DFT results

SnS (P3m1), -0.75% biaxial strain in the (0001) plane by r2SCAN+rVV10 (remark: doubtful: two programs disagree under rev-vdW-DF2) -> cell parameter along the c axis 4.575 Å